When Li2ThSnS4 (P2/m) is calculated with DFT-r2SCAN, the hole effective mass at 10 degrees from the direction perpendicular to the ab plane is 0.38 m0, the hole effective mass along [010] is 0.97 m0 and the hole effective mass at 10° from the a axis is 2.2 m0.
We ran DFT-r2SCAN on Li$_{2}$Ca$_{2}$IrO$_{6}$ (C2/m) and found that its hole effective mass along [010] is 9.6 m0, its hole effective mass at 3° from the c axis is 10 m0 and its hole effective mass at 3 degrees from the direction perpendicular to the bc plane is 22 m0.
We ran DFT-r2SCAN on Sm$_{4}$O$_{4}$Se$_{3}$ (Amm2) and found that its hole effective mass along [010] is 0.43 m0, its m$_{h}$* (∥ a) is 0.56 m0 and its c-axis hole effective mass is 3.1 m0.
We ran r²SCAN+rVV10 on C$_{13}$H$_{32}$Br$_{2}$N$_{2}$O$_{2}$ (P1) and found that its hole mass m$_{h}$ at 9° off the b-axis is 8.2 m0.
When Rb$_{2}$FePu$_{3}$O$_{12}$ (C2/m) is calculated with DFT-r2SCAN, the hole effective mass at 12 degrees from the direction perpendicular to the bc plane is 3.4 m0, the hole effective mass along [010] is 5.7 m0 and the hole effective mass at 12° from the c axis is 14 m0.
We ran r²SCAN+rVV10 on Cs3K2CuP2 (R-3m) and found that its basal-plane hole effective mass is 2.3 m0 and its c-axis hole effective mass is 1.1 m0.
When MnTi$_{3}$Sn$_{2}$(PO$_{4}$)$_{6}$ (R3) is calculated with r²SCAN+U, the basal-plane hole effective mass is 49 m0 and the c-axis hole effective mass is 16 m0.
When calcite LuBO$_{3}$ is calculated with DFT-r2SCAN, the basal-plane hole effective mass is 1.3 m0 and the c-axis hole effective mass is 2.3 m0.
We ran r²SCAN+rVV10 on C$_{9}$H$_{9}$F$_{3}$N$_{2}$O$_{3}$S (P2$_{1}$) and found that its hole effective mass along [010] is 12 m0, its m$_{h}$* (⊥ bc plane) is 24 m0 and its c-axis hole effective mass is 36 m0.
When C10H18N2S2 (C2/c) is calculated with r²SCAN+rVV10, the c-axis hole effective mass is 11 m0 and the hole effective mass along [010] is 47 m0.
When Rb$_{2}$Al$_{2}$P$_{2}$S$_{9}$ (Pmn2$_{1}$) is calculated with r²SCAN+rVV10, the hole effective mass along [010] is 1.1 m0, the c-axis hole effective mass is 4.3 m0 and the m$_{h}$* (∥ a) is 9.1 m0.
We ran r²SCAN+rVV10 on PrICl2 (P21/m) and found that its m$_{h}$* (∥ a) is 0.90 m0, its hole effective mass along [010] is 3.3 m0 and its effective mass of holes along c* is 41 m0.
We ran DFT-r2SCAN on GaCrSe3 (Pnma) and found that its hole effective mass along [010] is 1.4 m0, its m$_{h}$* (∥ a) is 4.3 m0 and its c-axis hole effective mass is 5.2 m0.
We ran r²SCAN+U on monoclinic Ra2UF8 (C2/m) and found that its hole effective mass along [010] is 8.2 m0.
When K2TlUS4 (P2/m) is calculated with r²SCAN+rVV10, the hole effective mass at 8° from the c axis is 0.53 m0, the hole effective mass along [010] is 1.2 m0 and the hole effective mass at 8 degrees from the direction perpendicular to the bc plane is 4.7 m0.
When PrBS$_{3}$ (Pna2$_{1}$) is calculated with DFT-r2SCAN, the c-axis hole effective mass is 1.5 m0, the m$_{h}$* (∥ a) is 4.0 m0 and the hole effective mass along [010] is 4.6 m0.